Computed values

AgBiS$_{2}$ (Fd$\bar{3}$m) / DD-RSH-CAM with spin-orbit coupling / calculated bandgap 0.97 eV [lab value: AgBiS2 (phase not stated): band gap = 0.9 eV (reflectivity)]
NaBa$_{4}$SiS$_{4}$ (I$\bar{4}$) / r²SCAN / ΔH$_{f}$ -1.85 eV per atom
AgIn8GaAl6O24 (P3m1) / r2SCANh / ΔH$_{f}$ -2.24 eV per atom
CaLuYO$_{4}$ (Pnma) / HSE06 / calculated bandgap 5.15 eV
Y$_{3}$AsSe$_{3}$ (I4$_{1}$32) / HSE06 / calculated minimum direct band gap 1.16 eV / calculated band-gap energy (incl. SOC) 1.03 eV
Mn$_{2}$Ir$_{3}$Ge$_{2}$ (Immm) / r²SCAN / total magnetic moment per atom 0.00 μB/atom
ordered K$_{0.5}$Na$_{2.5}$As (001) (Immm) / r2SCAN+rVV10 (remark: may be polar) / specific surface energy 0.46 J/m2
TiNb$_{2}$N$_{4}$ (0001) (P6$_{3}$/mmc) / r²SCAN / specific surface energy 1.29 J/m2
KBaHgS$_{2}$F (103) (Pmmn) / r2SCAN+rVV10 / specific surface energy 0.30 J/m2
Be15Se17 (Cmm2) / r2SCAN+rVV10 / total magnetic moment per atom 0.00 μB/atom
CrV$_{2}$W$_{3}$O$_{17}$ (P1) / r2SCAN+rVV10 / ΔH$_{f}$ -2.24 eV per atom
ordered Ba$_{0.5}$Sr$_{0.5}$Te$_{0.5}$Se$_{0.5}$ (R3m) / r2SCAN+rVV10 / modulus of rigidity 23 GPa / E 58 GPa
Ba$_{3}$AgIO$_{7}$ (100) (Cmcm) / r²SCAN / ionization energy 4.34 eV
CaHg$_{2}$Cd$_{2}$O$_{4}$(OH)Cl (C2/m) / HSE06+D3 / total magnetic moment per atom 0.00 μB/atom
CuIn4Nb5O20 (P-1) / r²SCAN / calculated bandgap 0.62 eV
Ni$_{5}$Pt$_{2}$Ge (Immm) / r²SCAN / site magnetic moment (max.) 0.70 μ_B / μ$_{0M}$ 0.42 T / magnitude of the spin polarization at the Fermi level 33 % / lowest energy among non-FM spin configurations, referenced to FM 49 meV per magnetic atom
Zr$_{3}$HgC$_{2}$Sb$_{2}$ (R$\bar{3}$m) / r²SCAN / ρ 7.45 g/cc / decomposition energy (negative if stable) 39 meV per atom / E$_{coh}$ 5.43 eV per atom / DOS at the Fermi level 0.15 per eV per atom
HfTa$_{2}$VPbB$_{4}$ (Immm) / r²SCAN / total magnetic moment per atom 0.00 μB/atom
KH$_{2}$S$_{3}$ (P1) / r2SCAN+rVV10 / ρ 1.76 g/cc / decomposition energy (negative if stable) 37 meV per atom / E$_{coh}$ 2.94 eV per atom
Lu2Zn4ThO4S5 (I-4m2) / r²SCAN / ΔH$_{f}$ -2.31 eV per atom
LiBiTe2 (R-3m) / r2SCAN+rVV10 / ρ 6.68 g/cc / E$_{coh}$ 2.90 eV per atom
HfGeSe (P4/nmm) / r2SCAN+rVV10 / modulus of rigidity 82 GPa / E 200 GPa
Na$_{2}$Zn$_{11}$S$_{12}$ (P4$_{2}$/nmc) / HSE06 / calculated bandgap 3.17 eV
Bi$_{4}$Ge$_{5}$BO$_{17}$F (P1) / PBEsol / calculated minimum direct band gap 2.82 eV